First-principles data

According to PBEsol, rhombohedral Nb₂MoB₆ in R3̄m, No. 166 has a near-Fermi-level density of states (DOS, window half-width ≈ 0.4 eV) of 0.399 states/eV per atom, a Hill shear modulus of 197.1 GPa, a Young's modulus E in the Hill approximation of 486.3 GPa, a highest Γ-point phonon frequency of the simulation cell of 836.7 cm^-1, an alloy formation enthalpy from the P6/mmm parent compounds NbB₂ and MoB₂ of 4.277 meV/atom and a νH of 0.234.
According to PBE, cubic AgRh₃ in Pm3̄m, No. 221 (remark: doubtful) has a near-Fermi-level density of states (DOS, window half-width ≈ 0.4 eV) of 1.565 states/eV per atom, a spin polarisation near the Fermi level of -10.13 % and a largest on-site spin moment of 0.203 μ_B.
At the LDA level, Zr4CN3 in Pm-3m shows a near-Fermi-level density of states (DOS, window half-width ≈ 0.4 eV) of 0.281 states/eV per atom and an alloy formation enthalpy from the Fm3̄m parent compounds ZrC and ZrN of -32.73 meV/atom.
At the PBE+D4 level, Li2MgAg3 in P-3m1 shows a near-Fermi-level density of states (DOS, window half-width ≈ 0.4 eV) of 0.306 states/eV per atom and an alloy formation enthalpy from the Pm3̄m parent compounds MgAg and LiAg of 0.674 meV/atom.
According to LAK, fcc zirconium has a near-Fermi-level density of states (DOS, window half-width ≈ 0.4 eV) of 1.284 states/eV per atom.
At the PBEsol level, tetragonal ZrTaC₂ in P4/nmm, No. 129 ((2+2) SL) shows a near-Fermi-level density of states (DOS, window half-width ≈ 0.4 eV) of 0.263 states/eV per atom.
According to PBEsol, B2 CoAl in Pm-3m has a near-Fermi-level density of states (DOS, window half-width ≈ 0.4 eV) of 0.426 states/eV per atom.
At the LDA level, tetragonal TlCd in P4/mmm, No. 123 shows a near-Fermi-level density of states (DOS, window half-width ≈ 0.4 eV) of 0.402 states/eV per atom.
According to r2SCAN, tetragonal Hf₂CN in P4/mmm, No. 123 has a near-Fermi-level density of states (DOS, window half-width ≈ 0.4 eV) of 0.197 states/eV per atom.
According to PBE, hexagonal niobium diboride (remark: doubtful) has a near-Fermi-level density of states (DOS, window half-width ≈ 0.4 eV) of 0.333 states/eV per atom.
According to PW91, hcp elemental magnesium in P6₃/mmc, No. 194 has a near-Fermi-level density of states (DOS, window half-width ≈ 0.4 eV) of 0.398 states/eV per atom, a Drude plasma energy ħω_p averaged over directions of 7.742 eV, an ωp (basal plane) of 7.506 eV, an intraband plasma energy for polarisation parallel to the c axis of 8.195 eV, an orientation-averaged ρλ product of 9.496 10⁻¹⁶ Ω m² and a ρ0λ within the basal plane of 9.868 10⁻¹⁶ Ω m².
According to PBEsol, rock-salt TiN in Fm-3m has a near-Fermi-level density of states (DOS, window half-width ≈ 0.4 eV) of 0.409 states/eV per atom, a Hill shear modulus of 204.8 GPa, a Young's modulus E in the Hill approximation of 500.6 GPa, a single-crystal elastic constant C11 of 660.6 GPa, a single-crystal elastic constant C12 of 119.6 GPa and a single-crystal elastic constant C44 of 169.8 GPa. When it is measured, the shear modulus is 192 GPa (cubic), the Young's modulus is 450 GPa (298 K), the C11 is 625 GPa (cubic), the C12 is 165 GPa (cubic) and the C44 is 163 GPa (cubic).